DFT results

formula & symmetry & case & theory & remark & result \\
\hline
aqueous oxidation of the Si-Si bond of Si(SiH3)(PH2)(OH)-SiH3 (a cluster model of silicon with phosphorus) by HO2⁻ & - & with 3 extra water molecules treated explicitly, 1 mol L⁻¹ etchant, oxidation via a multistep mechanism & ωB97M-V/SMD//B3LYP-D4 & this method missed its lab check & electronic part (gas phase) of the Gibbs activation barrier at 25 °C -5.2 kJ/mol; continuum solvation term of the activation Gibbs energy ΔG‡ at 25 °C 32.8 kJ/mol; zero-point energy contribution to the Gibbs free energy of activation at 25 °C 0.6 kJ/mol; thermal enthalpy component of the free energy barrier at 25 °C -3.8 kJ/mol; −TΔS contribution to ΔG‡ at 25 °C 11.9 kJ/mol \\
gas-phase reaction Si(CH3)3(OC(CF3)(CHC(CF3)(O))) → Si(CH2)(CH3)(OC(CF3)(CHC(CF3)(O))) + CH4 & - & - & ωB97M-V//PBE0-D3(BJ) & this method missed its lab check on main-group barriers & ΔH‡(298 K), single step 347.1 kJ/mol \\
amorphous InGaZnO$_{4}$ quenched at 3 K/ps & - & O atom (bonded to 2 In and 2 Zn; 3.47 Å from the defect) at an O vacancy (charge +2; the missing O was bonded to 2 Ga and 1 Zn; nearest metals Ga at 1.9 Å, Zn at 1.9 Å, Ga at 2.0 Å, Zn at 3.2 Å and Zn at 3.3 Å) & r2SCAN & such values missed their lab check; a learned potential made the glass & C_Q(¹⁷O) -2.39 MHz; electric field gradient asymmetry parameter 0.31 \\
NH$_{2}$/H-terminated AlN(10$\bar{1}$0) (one NH$_{2}$ per surface Al, one H per surface N) & - & reaction N-AlMe(OiPr)* + N → N-AlMe(OCMe2)* + NH (hydrogen abstraction by a radical; following N-H* + AlMe2(OiPr) → N-AlMe(OiPr)* + CH4; the grafted Al is bonded to one N and one NH2 of the surface), slab area 0.93 nm² per cell & r²SCAN+rVV10 & no other adsorption site was searched & vibrational zero-point contribution to the adsorption energy ΔE$_{ads}$ in the pre-reaction complex 0.01 eV \\
substrate-free ZrO$_{2}$ film 4 cation layers thick, cut parallel to the (001) plane of the tetragonal P42/nmc crystal & - & 2 oxygen per 26 Å² of each face exchanged for 2 fluorine apiece, indices for lattice parameters 3.6, 3.6 and 5.2 Å & PBEsol on r²SCAN+rVV10 geometries & not checked against measurements & polymorph energy of the bulk from which the slab was cut, measured from the monoclinic (P21/c) bulk 78.7 meV per cation \\
gas-phase dissociation Mg(NEtMe)(OH) → Mg(OH) + NEtMe & - & - & PBE0-D3(BJ)//ωB97X-D3(BJ) & not checked against measurements & ΔE$_{diss}$(0 K) 2.71 eV \\
the transition state of the gas-phase addition MoO2F2 + BCl3 → MoO(BCl2O)ClF2 & - & singlet path & ωB97X-D3(BJ) & - & absolute value of the imaginary frequency 227 1/cm; q$_{Hirshfeld}$ (first reactant fragment) 0.02 e \\
Ta(CH$_{3}$C(CH$_{2}$)CH$_{3}$)(CH$_{3}$)$_{3}$Cl* dissociation to Ta(CH$_{3}$)$_{3}$Cl* and CH$_{3}$C(CH$_{2}$)CH$_{3}$* on Al-terminated Al$_{3}$Ta(110) & - & - & RPBE//rev-vdW-DF2 & this method puts whole depositions too far uphill & reaction energy for separately adsorbed reactants and products -1.47 eV \\
cyclo[CH$_{2}$CH$_{2}$CH$_{2}$CHCH](ads) on Si-terminated MoSi$_{2}$(10$\bar{1}$1) (hexagonal phase) & - & - & detailed balance with unit sticking on optB88-vdW//rev-vdW-DF2 & the same calculation in rev-vdW-DF2 missed its lab check on binding energies & base-10 logarithm of the desorption rate constant in s⁻¹ at 200 °C 3.4; base-10 logarithm of the desorption rate constant in s⁻¹ at 300 °C 5.9; base-10 logarithm of the desorption rate constant in s⁻¹ at 400 °C 7.7 \\
CH3COOH(ads) on clean Cu(111) & - & molecular adsorbate, areal density 1.14 nm⁻² & rev-vdW-DF2 & the same calculation in r2SCAN+rVV10 missed its lab check & adsorption energy, defined as E(adsorbate/surface) − E(surface) − E(free adsorbate) -0.49 eV \\
Mg at the [1$\bar{1}$0]-tilt Σ3 (112) coherent twin boundary in body-centered cubic Mo & - & substituted for Mo, areal solute concentration 2.74 atoms/nm² & r2SCAN & the solute's site lies off the boundary plane & minimum Mg–Mo separation 2.72 angstrom; net Bader charge of the Mg solute atom 1.55 e; GB expansion along the plane normal, referenced to the clean GB 0.01 angstrom \\
interstitial O in a stack of orthorhombic Hf0.5Zr0.5O2 between TiN(111) electrodes with 5.6 more O per nm² & - & 1.5 Å from the outermost electrode layer at interface 2, areal density 6.3×10¹³ cm⁻² & PBEsol & one site in one model; the defect moves or rebonds away from this site & ΔN$_{Bader}$ of the electrode due to the defect (positive for electrons gained) -0.55; Bader effective charge of the O atom (negative = electrons gained) -1.29 e \\
α-quartz SiO$_{2}$(0001) with a surface concentration of geminal silanols of 9.7 × 10¹⁴ cm⁻² & - & ordered monolayer of the aminosilane C12H29NSi (O-H* + R-SiMe2(NMe2) → O-SiMe2R* + HNMe2, R = octyl), coverage 2.44 molecules nm⁻², 2 per surface cell & optB88-vdW on rev-vdW-DF2 geometries & this kind of calculation missed its lab check; such changes were mostly too negative & change in work function after coating, taken as the vacuum-level step with band bending neglected -0.99 eV \\
β-silicon nitride & P6$_{3}$/m & (Ge$_{Si}$–P$_{Si}$) defect complex, charge +1, atom: P with 4 N at 1.64 to 1.66 Å, part of the defect & r²SCAN ΔSCF & such values missed their lab check, which had only other elements & P 2p binding energy minus that of phosphorus substituting for silicon in charge state +1 -0.05 eV; initial-state P 2p binding-energy shift with respect to the P_Si defect with charge +1 -0.06 eV; final-state component of the P 2p CLS (vs. P_Si with q = +1) 0.01 eV \\
clean W(110) vs. hydroxylated m-ZrO$_{2}$($\bar{1}$11) with 4.5 bridging OH/nm² & - & initial uptake of tetrakis(dimethylamido)hafnium after the inhibitor 3-hexyne (100 Pa; a full layer wherever it stays), partial pressure of the precursor: 10 Pa & transition-state theory on rev-vdW-DF2//r²SCAN+rVV10 (no better than guessing on published processes) & this method missed its lab check on sticking probabilities; first steps on ideal surfaces, not a film's selectivity; this approach missed its lab check on selectivity; uptake on W(110) is rough; uptake on ZrO2 is rough & base-10 logarithm of the uptake rate on W(110) relative to ZrO$_{2}$ at 150 °C -23.7; base-10 logarithm of the uptake rate on W(110) relative to ZrO$_{2}$ at 250 °C -21.2; base-10 logarithm of the uptake rate on W(110) relative to ZrO$_{2}$ at 350 °C -19.5 \\
amorphous phase of In-Ga-Zn-O with 1:2:1 cation stoichiometry & - & Zn atom (neighbours O at 1.88, 1.99, 2.05 and 2.10 Å; nearest metal Ga at 2.92 Å; 3.76 Å from the defect) at interstitial H (charge +1; as a hydroxyl; nearest metals Ga at 2.4 Å, Ga at 2.4 Å, Ga at 2.7 Å, Ga at 2.8 Å and Ga at 3.2 Å) & HSE06 ΔSCF on r²SCAN geometries & not checked against measurements; a learned potential made the glass; includes a lasting rearrangement of the glass; without the cell's charged background, about 0.2 eV higher per unit of positive charge & Zn 2p chemical shift in binding energy, referenced to the average of all Zn sites in the defect-free film 0.21 eV \\
the reaction Ta(N(CH3)2)2(NH2)* → Ta(N(CH3)2)2* + NH2* on N-terminated ε-TaN(10-11) & - & - & rev-vdW-DF2 & - & r(Ta···N) of the scissile bond in the transition structure 2.89 angstrom; rigid-slab imaginary frequency at the first-order saddle point, given as a positive number 150 1/cm; Bader charge on the adsorbate in the transition state (net) 0.19 e; ZPE correction to the forward barrier -0.04 eV \\
wurtzite AlN with La on 16.7% of the cation sites, with the dopants filling adjacent basal planes in turn & - & stress-free, Al40La8N48 cell & r²SCAN+rVV10 & - & effective CN of Al 3.9; mean bond length around Al 1.919 angstrom; effective CN of La 3.7; mean bond length around La 2.258 angstrom; effective CN of N 3.6; mean bond length around N 1.937 angstrom \\
gaseous SiCl2(NH2)2 & - & name: diaminodichlorosilane & ωB97X-D3(BJ) & - & distance from the silicon centre to a ligand chlorine atom 2.053 angstrom; distance from the silicon centre to a ligand nitrogen atom 1.691 angstrom; Cl–Si–Cl angle 106 deg; smallest ∠(Cl–Si–N) 105 deg; largest Cl–Si–N bond angle 116 deg; N–Si–N angle 109 deg \\
gas-phase dissociative ionization e⁻ + InMeBr2 → InBr2 + CH3⁺ + 2 e⁻ & - & - & CCSD(T)//ωB97X-D3(BJ) & not checked against measurements & thermodynamic threshold energy at 0 K 12.43 eV \\
Ba/W co-substituted Pca2₁ ZrO$_{2}$ (Ba on 6.25% of cation sites, W on 6.25% of cation sites) & - & fully relaxed, single Zr$_{28}$Ba$_{2}$W$_{2}$O$_{64}$ SQS & HSE06 & the polar phase is strongly distorted; linear only in small fields; functionals disagree widely & direction-averaged clamped-strain static permittivity 43.3; long-axis (a) static dielectric constant, strain-clamped 24.1; ε$_{22}$(0), electronic plus ionic, at fixed strain 41.4; κ along the polar axis c (static, fixed strain) 64.4 \\
polar orthorhombic (Pca21) Hf0.5Zr0.5O2 with Ca on 3.12% of the cation sites and compensating vacancies on 1.56% of the O sites & - & (001) film at +1% biaxial strain, one quasi-random Zr16Hf15CaO63 cell, uniform polarization reversal with the polar and spacer layers swapping roles & r2SCAN & the same calculation in r2SCAN+rVV10 missed its lab check; real films switch at far lower fields & ideal coercive field from the steepest point of the switching energy profile, forward 22.6 MV/cm; intrinsic coercive field for backward switching, from the steepest slope of the energy path 20.6 MV/cm \\
gas-phase dissociative ionization e⁻ + Si(NMe2) → Si + NMe2⁺ + 2 e⁻ & - & - & PBE0-D3(BJ)//ωB97X-D3(BJ) & not checked against measurements; a ground state's spin is unsure; the ion is taken intact, though it has a lower isomer & thermodynamic threshold energy at 0 K 12.55 eV \\
alpha-Al2O3 & R-3c & Ru on Al's site, in its lowest form at each charge & DD-r²SCAN & not checked against measurements & (+/0) thermodynamic transition level above the valence band edge 3.67 eV; rate of change with pressure of E$_{T}$ − E$_{V}$ for the (+1/0) level 3 meV/GPa; rate of change with pressure of E$_{C}$ − E$_{T}$ for the (+1/0) level 47 meV/GPa \\
vanadium interstitial in amorphous WN & - & starting positions at the largest voids, after relaxation, mean over sites & RPBE on r²SCAN geometries & the same calculation in r2SCAN missed its lab check; a learned potential made the glass; single hops understate the barrier to diffusion & lowest barrier for a single hop 1.29 eV; dissolution energy at the saddle point of the lowest-barrier hop, relative to bulk V 0.53 eV \\
near-interface regular oxygen atom, a-HfO$_{2}$ on a-In$_{3}$GaZn$_{2}$O$_{8}$ & - & 0.7 Å into the amorphous In3GaZn2O8 from interface 2, total charge +1, reaction: O-H → H on another O, sought towards the channel's middle & r²SCAN + harmonic transition-state theory & one path at one site in one model; only H's modes are counted, with one too many at the saddle; no tunnelling; not checked against measurements & H/D KIE for the forward step at 125 °C 2.1; H/D KIE for the forward step at 400 °C 1.5 \\
H$_{3}$PO$_{4}$-assisted Si(NH$_{2}$)$_{2}$F-NHSiH$_{3}$ + H2O reaction (aqueous Si–N cleavage, silicon nitride cluster model) & - & 3 additional explicit H₂O, etchant at 1 mol L⁻¹, associative reaction path & ωB97M-V/SMD//B3LYP-D4 & this method missed its lab check; probably overstates the barrier, as another protonated group would leave first; ωB97M-V's Si-N barriers are far below those from measured etch rates & electronic part (gas phase) of the Gibbs activation barrier at 25 °C 92.0 kJ/mol; continuum solvation term of the activation Gibbs energy ΔG‡ at 25 °C 3.0 kJ/mol; zero-point energy contribution to the Gibbs free energy of activation at 25 °C -4.9 kJ/mol; thermal enthalpy component of the free energy barrier at 25 °C -0.2 kJ/mol; −TΔS contribution to ΔG‡ at 25 °C -0.1 kJ/mol \\
water-induced Ge–Si bond scission in aqueous Ge(SiH$_{3}$)$_{2}$F-SiH$_{3}$ (a molecular model of SiGe) & - & neat H₂O, associative path, 3 added explicit H₂O & ωB97M-V/C-PCM//B3LYP-D4 & this method missed its lab check & reactant-complex free energy at 25 °C, referenced to the free reactants 16.4 kJ/mol; Gibbs free energy of TS2 (Ge–Si bond cleavage with 2 H transfers) relative to the separated reactants at 25 °C 175.2 kJ/mol; product-complex free energy at 25 °C, referenced to the free reactants 9.5 kJ/mol \\
amorphous phase of In-Ga-Zn-O with 5:1:3 cation stoichiometry & - & O atom (bonded to 2 In, 1 Ga and 1 Zn; 2.47 Å from the defect) at an O vacancy (charge 0; the missing O was bonded to 1 Ga and 2 Zn; nearest metals Ga at 1.6 Å, Zn at 1.7 Å, Zn at 1.7 Å, Zn at 3.0 Å and Zn at 3.2 Å) & r2SCAN & not checked against measurements; a learned potential made the glass; with the core hole its sign may differ & initial-state contribution to the O 1s binding energy shift from the average over O atoms in the defect-free film 0.15 eV; initial-state chemical shift of the O 1s XPS binding energy from the same atom's defect-free value 0.07 eV \\
orthorhombic Mg$_{5}$Tl$_{2}$ & Ibam & r²SCAN geometry, c < a < b setting & PBEsol + Boltzmann transport with a constant mean free path & the same calculation in r2SCAN missed its lab check & ordinary Hall coefficient R$_{0}$ at 295 K in a weak field parallel to a (negative for electron-like carriers) -1.99 ×10⁻¹⁰ m³/C; ordinary low-field Hall coefficient R$_{H}$ for B ∥ b at 295 K (negative for electrons) -0.777 ×10⁻¹⁰ m³/C; low-field ordinary Hall coefficient R$_{H}$ at 295 K for B ∥ c 0.435 ×10⁻¹⁰ m³/C; orientationally averaged weak-field ordinary Hall coefficient at 295 K -0.778 ×10⁻¹⁰ m³/C \\
pristine W(110) & - & bis(cyclopentadienyl)dimethylhafnium adsorbed on a full inhibitor layer of pyridine (bound by pyridine → C5H4N* + ½ H2; 4.7 per nm²), less one molecule per cell,, simulation cell cross-section 1.48 nm² & optB88-vdW//r²SCAN+rVV10 & not checked against measurements & adsorption energy for molecular (undissociated) adsorption, negative if favourable -1.11 eV \\
D8m pentatungsten trisilicide & - & after r2SCAN structural relaxation & r²SCAN with spin–orbit coupling + Boltzmann transport with a constant relaxation time & the same calculation in r2SCAN missed its lab check on Hall coefficients for a constant mean free path; a component's sign depends on the scattering that is assumed & ordinary Hall coefficient R$_{0}$ at 295 K in a weak field parallel to a (negative for electron-like carriers) -3.07 ×10⁻¹⁰ m³/C; low-field ordinary Hall coefficient R$_{H}$ at 295 K for B ∥ c 1.59 ×10⁻¹⁰ m³/C; orientationally averaged weak-field ordinary Hall coefficient at 295 K -1.51 ×10⁻¹⁰ m³/C \\